Computed values

crystal, space group, system, functional, remark, result, lab value
Cu2 Na1 Se4 V1, P-42m, -, BLYP, without LO-TO splitting, highest Γ-point phonon frequency 327 1/cm, -
SrIn5, F-43m, -, PET-OMAD-S (machine-learned potential), -, mean atomic volume 28 Å³ per atom, -
ThCr2Si2-type SrRh2As2, -, uniaxial strain ε = +3.6% along [001], OFR2, -, "electronic DOS in a window of about ±0.2 eV centered on the Fermi energy 0.529 states/eV per atom; energy relative to the unstrained structure 3.612 meV/atom; uniaxial stress (+ tensile, − compressive) 2.140 GPa", -
CaZn3, Pm-3m, -, PBEsol+D3(BJ), -, electronic DOS in a window of about ±0.2 eV centered on the Fermi energy 0.517 states/eV per atom; average vF 7.711 10⁵ m/s, -
Ge5C, Imm2, -, DFT-HSE06, -, mean atomic volume 19 Å³ per atom, -
Al4 Cd1 O8 Zn1, R3m, -, DFT-PBEsol, -, E_form -2.5 eV atom⁻¹, -
Au1 La4 Ru1, Cmmm, -, DFT-r2SCAN, -, mean atomic volume 35 Å³ per atom, -
Cu1 Pd1 Sr1 Zn1, R3m, -, DFT-PBEsol, -, single-crystal elastic constant C13 23.44 GPa; single-crystal elastic constant C33 82.49 GPa; single-crystal elastic constant C44 15.05 GPa; Drude plasma energy ħω_p averaged over directions 5.474 eV; intraband plasma frequency ωp (E ∥ ab) 6.227 eV; (ρλ)_avg over directions 12.79 10⁻¹⁶ Ω m², -
Al1 In1 N2, R3m, -, DFT-r2SCAN, -, computed band gap 0.9 eV, "Al0.5In0.5N (alloy, wurtzite, P63mc): optical gap = 2.56 eV (film, sputtered on sapphire, degenerate n-type 10^20-10^21 cm-3, Burstein-Moss shifted)"
Cd2 Hg1 Se1 Te2, P3m1, -, EV93, -, hole effective mass (harmonic mean over directions) 0.132 m_0, -
Au1 O4 Sr2, I4/mmm, -, DFT-HSE06, without LO-TO splitting, highest Γ-point phonon frequency 641 1/cm, -
Ba2CuSi, R3m, -, DFT-PBEsol, -, electronic DOS in a window of about ±0.2 eV centered on the Fermi energy 0.764 states/eV per atom; average vF 3.148 10⁵ m/s; polycrystalline shear modulus in the Voigt-Reuss-Hill approximation 6.11 GPa; polycrystalline Young's modulus (Hill) 16.00 GPa; single-crystal elastic constant C11 34.74 GPa; single-crystal elastic constant C12 1.88 GPa, -
In1 Mg1 Rb1 Sr1, F-43m, -, DFT-PBEsol, -, mean atomic volume 37 Å³ per atom, -
Ag2 As1 S3, Imm2, -, DFT-r2SCAN, -, E_form -0.1 eV atom⁻¹, -
B2 Hf4 In1 P1, P-6m2, -, DFT-PBEsol, -, bulk modulus B0 127 GPa, -
Mo3 W5, Im-3m, -, DFT-r2SCAN, doubtful, electronic DOS in a window of about ±0.2 eV centered on the Fermi energy 0.444 states/eV per atom, -